Computed values

bare a-Al₂O₃, C atom (in C2H5; bonded to 3 H and C) of reacted ZnEt2 (split into C2H5Zn (on O) and C2H5 (on Al)), coverage 0.90 × 10¹⁴ cm⁻² by r²SCAN ΔSCF on r²SCAN+rVV10 geometries (remark: its lab check passed, but had no case like this; one small patch, and a learned potential made the glass; other products may be lower) -> C 1s core-level binding energy (CLBE, from the surface's pre-adsorption vacuum level, aligned to one measured peak) 290.07 eV
rutile SnO₂ in P4₂/mnm, tetragonal, Cr_Sn, 1×10^20 uncharged defects per cm³, each with 2 unpaired electrons, mean over directions by r²SCAN + T-matrix and Boltzmann transport (remark: this method missed its lab check; leaves out scattering by the defect's spin or reorientation) -> reduction in lattice thermal conductivity at 300 K 17 %, defect contribution to the thermal resistivity at 300 K 4.3 m K/kW
alpha-cristobalite SiO₂ (101) surface carrying 4.9 × 10¹⁴ single silanols/cm², band of the C-C stretch of CH3 bonded to C (the lower in wavenumber of 2 such; 3 modes per cell) at the reacting site after the step O-H* + Hf(OiPr)4 → O-Hf(OiPr)3* + iPrOH, lateral cell size 1.6 nm² by GGA-PBEsol (remark: not checked against measurements; another conformer than in r2SCAN+rVV10; the product may have lower forms; rough, from few k-points) -> IR band intensity per simulation cell (sum over both field directions parallel to the surface) 230 km/mol
SrF₂ (111), reaction Sr* + 2 F* + 2 CH3OH(g) → Sr vacancy + Sr(OCH3)2(g) + 2 HF(g) at a top Sr atom (originally bonded to 7 F), lateral cell area of 1.29 nm² by RPBE//r²SCAN+rVV10 (remark: r2SCAN+rVV10 missed its lab check on which materials etch) -> net reaction energy per atom removed 6.51 eV
clean Pt(111) surface, Pt atom (in C9H15Pt; bonded to 8 C) of the adsorbed product of the step Pt(MeCp)Me3 → C9H15Pt* + H* (Pt(MeCp)Me3 dissociates at a C-H bond of the ring's methyl), coverage 0.94 × 10¹⁴ cm⁻² by r²SCAN ΔSCF on r²SCAN+rVV10 geometries (remark: not checked against measurements; the program warned about the relaxation's electronic state; the product may have lower forms; less sure for a transition metal in a compound) -> initial-state part of the Pt 4f7/2 shift (relative to Pt bonded to 8 C in gaseous Pt(MeCp)Me3, after adding the adsorbate-free surface's work function) 2.34 eV
ordered PbZr₀.₅Ti₀.₅O₃ in R3m, rhombohedral, Cr_Pb, at the 3a Wyckoff position with 9 O nearest neighbours, average distance 2.77 Å by HSE06 hybrid DFT (remark: a lower state may be missing; this method missed its lab check) -> highest thermodynamically stable charge state 3 e
(101̄0) surface of GaN, capped with one OH per top-layer Ga and one H per top-layer N, in which 4.1 OH per nm² have been replaced by Cl, removal of one surface atom as GaCl3(g), lateral cell area of 0.99 nm² by RPBE//r²SCAN+rVV10 (remark: not checked against measurements; an upper bound) -> minimum removal energy over the sites sampled, any ligands coming from the surface 4.05 eV
otherwise clean Ge(001)-2×1 with an in-plane strain of −3.0%, reaction SiH3* → SiH2* + H* (decomposition of an adsorbed fragment; the group's H moves to a surface Ge atom that is three or more bonds from its site, and its Si atom bonds to a surface Ge atom that is two bonds from its site) at the two atoms of one dimer (Ge-SiH3 and Ge-H), 2.41 nm² slab cell by HSE06-D3(BJ)//r²SCAN+rVV10 (remark: not checked against measurements) -> ΔE to the best-site product found -0.28 eV
the reaction Al(C2H5)Cl2* → Al(C2H5)Cl* + Cl* on Al/Cu-terminated η2-CuAl(001) (axes b < c < a) by r²SCAN+rVV10//rev-vdW-DF2 (remark: the same calculation in rev-vdW-DF2 missed its lab check) -> activation energy from the adsorbed reactant 0.74 eV, apparent activation energy relative to the gas-phase reactant -1.58 eV
tetragonal (P42/nmc) Hf0.5Zr0.5O2 with Ag on 6.25% of the cation sites and compensating vacancies on 4.69% of the O sites, stress-free, one quasi-random Hf15Zr15Ag2O61 cell by r²SCAN+rVV10 (remark: not checked against measurements; the tetragonal cell is distorted, and is tetragonal only on average) -> bulk modulus (Voigt–Reuss–Hill average) 192 GPa, isotropic aggregate shear modulus, (GV + GR)/2 70 GPa
crystalline germanium (Fd-3m) with 6.8×10²⁰ cm⁻³ of sulfur impurities occupying 1.56% of the lattice sites, ordered array of charge-neutral dopants, undoped r2SCAN cell parameters, dopant point group -43m by r2SCAN meta-GGA (remark: not checked against measurements) -> mean radius R1 of the first coordination shell of S 2.536 Å, magnitude of the S off-centring from the lattice site 0.00 Å, average bond length of the replaced host atom before doping 2.458 Å
intergranular diffusion of F along the Σ13 (431)[1̄11] symmetric tilt grain boundary of bcc Mo by GGA-PBEsol (remark: the same calculation in r2SCAN missed its lab check) -> diffusion activation energy along [1̄11], including any defect formation 0.65 eV, diffusion activation energy along [25̄7], including any defect formation 1.81 eV, minimum activation energy over directions, referenced to bulk diffusion 0.00 eV, Ea,gb(min) − Ea,bulk + ΔE_seg -2.28 eV
cubic Y2O3 in Ia-3, interstitial H, net spin 0 μB at charge +1 and 1 μB at charge 0 by HISS (remark: one charge is never the lowest (negative U); such values missed their lab check) -> E_rel (q = +1, from the q = 0 geometry) 1.45 eV, Huang–Rhys S of the final charge state +1 after a vertical transition at the geometry of charge state 0 38, 1D effective phonon energy ħΩ, charge +1, +1/0 CCD 34 meV, 1D effective phonon energy ħΩ, charge 0, +1/0 CCD 34 meV
amorphous oxide with a metal composition of In:Ga:Zn = 4:1:1, In atom (neighbours O at 2.07, 2.11, 2.12 and 2.29 Å; H at 2.40 Å; nearest metal Zn at 2.90 Å; 1.94 Å from the defect) at an O vacancy with one H 3.5 Å away (charge 0; as H on metal; the missing O was bonded to 2 In, 1 Ga and 1 Zn; the metals nearest to the vacant site are Zn at 1.9 Å, In at 1.9 Å, Zn at 2.7 Å, In at 2.7 Å and In at 3.5 Å) by r2SCAN meta-GGA (remark: not checked against measurements; a learned potential made the glass; it may ionize in a larger cell; this method's Ga and In couplings were 30 to 70% too small in two measured radicals; the isotropic part lacks core polarization; this form is never the stable one in HSE06) -> isotropic part of the ¹¹⁵In hyperfine tensor 1502 MHz, smallest-magnitude principal value of the ¹¹⁵In hyperfine tensor 1450 MHz, middle eigenvalue of the In-115 hyperfine matrix (ordered by magnitude) 1452 MHz, ¹¹⁵In hyperfine interaction along the principal axis of strongest coupling 1604 MHz
ferroelectric t-PbZr₀.₅Ti₀.₅O₃(001) (P4mm) between (001)-oriented iridium plates with no voltage across them, 17 cation planes thick, ending in PbO, ordered alloy, fcc Ir strained to fit the film, abrupt single-domain model by RPBE on r²SCAN+rVV10 geometries (remark: the same calculation in HSE06 missed its lab check) -> electron barrier Φe at the interface with negative bound polarization charge 1.22 eV, conduction-band offset from the electrode Fermi level (P toward the interface) 1.28 eV, hole barrier height for polarization directed away from the interface 1.27 eV, Schottky barrier for holes ΦBp (P toward the contact) 1.20 eV
amorphous InGaZnO4 (cooled at 3 K/ps), O atom (bonded to 1 In and 2 Ga; 3.00 Å from the defect) at an O vacancy holding one H (charge -1; as H on metal; the missing O was bonded to 1 In, 1 Ga and 1 Zn; nearest metals Ga at 1.6 Å, In at 1.9 Å, Zn at 1.9 Å, Ga at 3.2 Å and In at 3.5 Å) by r2SCAN meta-GGA (remark: such values missed their lab check; a learned potential made the glass; metals trap two of the electrons, and in HSE06 such forms are almost never as stable as charge +1; includes a lasting rearrangement of the glass) -> ¹⁷O quadrupolar coupling constant C_Q 5.42 MHz, quadrupole asymmetry parameter η 0.79